Computed values

| compound | system | functional | remark | result |
|---|---|---|---|---|
| ML TaOCl₂ (structure type: NbOI₂) | structure relaxed starting from a polar configuration | DFT-LDA | not checked against measurements; it has no polar well | lattice constant along the metal–oxygen chains 3.819 angstrom; lattice constant along the halogen-bridged axis 6.543 angstrom; geometric thickness (between the outermost planes of atomic centers) 3.87 angstrom; metal-metal distance alternation across the halogen bridges, long minus short 0.777 angstrom |
| sheet of NbOI₂-type TaOClBr, Cl side up and Br side down | structure relaxed starting from a polar configuration | DFT-LDA | not checked against measurements; it has no polar well | lattice constant along the metal–oxygen chains 3.820 angstrom; lattice constant along the halogen-bridged axis 6.705 angstrom; geometric thickness (between the outermost planes of atomic centers) 4.02 angstrom; metal-metal distance alternation across the halogen bridges, long minus short 0.875 angstrom; V(top vacuum) − V(bottom vacuum) -0.423 V |
| an NbOI2-type monolayer of NbOBr2 | at +2% strain along the halogen-bridged axis with the other axis held, relaxed from a polar start | r2SCAN+rVV10 | not checked against measurements | lattice constant along the metal–oxygen chains 3.869 angstrom; lattice constant along the halogen-bridged axis 7.139 angstrom; geometric thickness (between the outermost planes of atomic centers) 4.18 angstrom; metal-metal distance alternation across the halogen bridges, long minus short 1.049 angstrom; in-plane polarization P_2D 126 pC/m; effective charge per metal atom averaged over the polar displacement 9.8 e |
| ML HfOF₂ (structure type: NbOI₂) | structure relaxed starting from a polar configuration | DFT-LDA | not checked against measurements; it has no polar well | lattice constant along the metal–oxygen chains 3.919 angstrom; lattice constant along the halogen-bridged axis 6.559 angstrom; geometric thickness (between the outermost planes of atomic centers) 2.54 angstrom; metal-metal distance alternation across the halogen bridges, long minus short 0.000 angstrom |